The removal of one surface atom as GaBr3(g) on initially clean GaAs(110) with 2.2 adsorbed HBr molecules per nm² (A = 1.35 nm² per surface cell) was studied in RPBE//r2SCAN+rVV10 (remark: not checked against measurements; an upper bound), where its removal energy (at the easiest site found, with any ligands taken from the surface) equals 1.64 eV.
The reaction Si-O + HBr → Si-Br + H-O of one molecule with one Si-O bond in amorphous La2Si2O7 (at one 1.63 Å bond picked as typical, with the attacked Si bonded to 4 O, and the leaving O to 1 Si and 2 La at angles of 103° and 134° to the bond) was studied in PBE0-D3(BJ) on r2SCAN+rVV10 geometries (remark: a learned potential made the glass; the molecule splits at another bond first), where its calculated gap of the cell at Γ (in the product) equals 6.88 eV.
Within r2SCAN, an O atom (bonded to 2 Ga and 1 Zn at 1.83 to 1.94 Å) (the lower in coupling of 2 such) in amorphous GaZnO_x (Ga/Zn = 2/1) (quenched sample no. 4, free of defects) (remark: such values missed their lab check; a learned potential made the glass) is found to have a quadrupole coupling C_Q of ¹⁷O of 4.91 MHz and a field-gradient asymmetry η of 0.73.
an O vacancy near the interface of amorphous SiO2 on β-Ga2O3(-201) (1.7 Å into the β-Ga2O3 from interface 1, at a site bonded to 3 Ga) was studied in TASK (remark: one site in one model; a metastable level in HSE06; a nearby site is lower; a lower state of another sort isn't counted; not converged with the cell's size; the same calculation in HSE06 missed its lab check), where its transition level above valence band of β-Ga2O3 (+2/+1) equals 2.46 eV.
Within r2SCAN+rVV10, the band of the bend of CH bonded to two C and Ru (mixed with the C-C stretch of CH bonded to two C and Ru; the 2nd highest in wavenumber of 4 such; 2 modes per cell) at the reacting site after the step N-H* + RuCp2 → N-Ru(C5H5)* + CpH on β-Si3N4(0001) with 6.0 NH2 and 6.0 NH per nm² (1.5 nm² cell) (remark: such values missed their lab check in r2SCAN+rVV10; the product may have lower forms) is found to have a harmonic wavenumber (intensity-weighted mean) of 1063 cm-1.
Within rev-vdW-DF2, CH$_3$CHOH on EtCp-precovered Mo(110) (2.3 EtCp/nm²) (lateral cell area: 1.75 nm²) (remark: this method missed its lab check on clean surfaces; the clean surface's cell may differ in width) is found to have a change in adsorption energy from the clean surface (positive if weaker) of 0.34 eV.
Within RPBE//r2SCAN+rVV10, the reaction H* + H* → H2(g) (recombinative desorption) at two top atoms that face each other across a trough (Ga-H and Sb-H) on otherwise uncovered (110) surface of GaSb (lateral cell area of 1.58 nm²) (remark: r2SCAN+rVV10 missed its lab check on barriers) is found to have an activation barrier of 0.54 eV and a reverse barrier (from the adsorbed products) of 1.11 eV.
wurtzite ZnO with Sc on 8.33% of the cation sites and compensating vacancies on 4.17% of the cation sites (stress-free, one quasi-random Zn42Sc4O48 cell) was studied in r2SCAN, where its lattice constant a equals 3.275 Å and its lattice constant c equals 5.139 Å.
One impact of a neutral 25 eV H atom on clean (100) surface of TiN (at normal incidence onto a 0 K slab, trajectory passing 1.08 Å from N at the top and 1.12 Å from Ti 0.2 Å lower, depths measured from the host's highest atom, positive downward, negative above) was studied in r2SCAN molecular dynamics (remark: the total energy wasn't well conserved; one trajectory, not a mean; leaves out the loss to the electrons, which may be larger), where its kinetic energy of the projectile (at 68.5 fs) equals 7.99 eV.
Within HSE06, F incorporated on the O sublattice in zircon (ZrSiO$_4$) (total magnetic moment 1 μB for q = 0 and 0 μB for q = -1, metastable configuration at q = 0) (remark: one charge is never the lowest (negative U); such values missed their lab check) is found to have a relaxation energy (charge 0, from the geometry of charge -1) of 1.79 eV, a Huang Rhys factor (charge 0, from the geometry of charge -1) of 36, an effective phonon energy (charge 0, along the 0/-1 configuration coordinate) of 46 meV, a relaxation energy (charge -1, from the geometry of charge 0) of 1.70 eV, a Huang Rhys factor (charge -1, from the geometry of charge 0) of 27 and an effective phonon energy (charge -1, along the 0/-1 configuration coordinate) of 59 meV.
A Ga atom (bonded to 5 O; 3.10 Å from the defect) at an O vacancy holding two H (charge 0; as two H on metals; the missing O was bonded to 2 Ga and 2 Zn; nearest metals Zn at 1.9 Å, Ga at 2.0 Å, Ga at 2.1 Å, Zn at 2.4 Å and Zn at 3.4 Å) in amorphous In-Ga-Zn oxide (In:Ga:Zn = 1:3:2) was studied in r2SCAN (remark: such values missed their lab check; a learned potential made the glass; the sign means little, as η is near 1), where its quadrupole coupling C_Q of ⁷¹Ga equals 15.8 MHz and its field-gradient asymmetry η equals 0.92.
Within LAK on r2SCAN geometries, Zn-doped 4H-SiC (P6₃mc, 1.3×10²¹ cm⁻³, 2.78% of C sites substituted) (periodically repeated neutral dopants, h site coordinated by 4 Si, r2SCAN lattice constants of the pristine host, site symmetry 3m, no SOC) (remark: not checked against measurements; another form is close in energy, and other methods may prefer it) is found to have a calculated mean energy of the second-lowest minority-spin Zn p level in the gap (above the valence band edge) of 2.41 eV, a calculated bottom of the second-lowest minority-spin Zn p level in the gap (above the valence band edge) of 1.87 eV, a calculated top of the second-lowest minority-spin Zn p level in the gap (above the valence band edge) of 2.92 eV, a filling of the second-lowest minority-spin Zn p level in the gap of 1.0 % and a share on Zn of the second-lowest minority-spin Zn p level in the gap of 29 %.